{"compound": "HfTiB2", "space_group": "Pmc21, #26", "method": "GGA-PBEsol", "unit-cell edge length a [Å]": 3.120, "lattice constant b [Å]": 4.732, "c [Å]": 6.278, "volumetric mass density [g/cm^3]": 8.886, "average distance from each atom to its closest neighbor [Å]": 2.116, "mean bond length at the B site for 2-fold coordination [Å]": 1.835}
{"compound": "Al3Ga3Sb2As4", "space_group": "Pm, #6", "system": "superlattice with a 1 + 1 repeat", "method": "PET-OMAD-S (machine-learned potential)", "Voigt–Reuss–Hill shear modulus [GPa]": 32.84, "VRH-averaged elastic modulus E [GPa]": 83.00}
{"compound": "Ag2YInTe4", "space_group": "I-4, #82", "system": "superlattice with a 1 + 1 repeat", "method": "PET-OMat-S (machine-learned potential)", "bulk modulus K [GPa]": 34}
{"compound": "ZrTiCl2F2", "space_group": "P-6m2, #187", "system": "superlattice with a 1 + 1 repeat", "method": "GGA-PBEsol", "remark": "doubtful: it includes the strain energy of another functional's geometry", "E_form [eV atom⁻¹]": -1.88}
{"compound": "NaLiMgGeO4", "space_group": "C2/m, #12", "system": "superlattice with a 2 + 2 repeat", "method": "SevenNet-0 (machine-learned potential)", "Voigt–Reuss–Hill shear modulus [GPa]": 60.02, "VRH-averaged elastic modulus E [GPa]": 149.6}
{"compound": "HfMoN2", "space_group": "P-3m1, #164", "method": "GGA-PBE", "unit-cell edge length a [Å]": 2.962, "c [Å]": 5.807, "volumetric mass density [g/cm^3]": 11.38, "average distance from each atom to its closest neighbor [Å]": 2.231, "mean bond length at the N site for 6-fold coordination [Å]": 2.244}
{"compound": "CoNiAg2Cu4", "space_group": "P4/nmm, #129", "system": "superlattice with a 2 + 2 repeat", "method": "SevenNet-0 (machine-learned potential)", "Voigt–Reuss–Hill shear modulus [GPa]": 26.96, "VRH-averaged elastic modulus E [GPa]": 75.41}
{"compound": "Sb2SeTe2", "system": "sheet, 2L, parallel orientation, Te eclipsing Te", "method": "LDA", "remark": "doubtful", "VBM depth below vacuum [eV]": 5.34}
{"compound": "SrS2", "space_group": "I4/mmm", "method": "r²SCAN", "unit-cell edge length a [Å]": 4.055, "c [Å]": 9.731, "volumetric mass density [g/cm^3]": 3.149, "average distance from each atom to its closest neighbor [Å]": 2.443, "mean nearest-neighbour (NN) separation for sulfur [Å]": 2.134}
{"compound": "MgZnCd2Te4", "space_group": "P-4m2, #115", "system": "superlattice with a 2 + 2 repeat", "method": "PET-MAD-S 1.6 (machine-learned potential)", "volume per atom [Å³/atom]": 33.0}
{"compound": "Fe2CoNiB4", "space_group": "Pm, #6", "system": "superlattice with a 2 + 2 repeat", "method": "GGA-PBEsol", "magnetic moment [Bohr magnetons per atom]": 0.17}
{"compound": "Al2AsP", "space_group": "P3m1", "system": "3 + 3 superlattice", "method": "r²SCAN", "harmonic average of the effective mass of holes over crystal directions [m_0]": 0.397}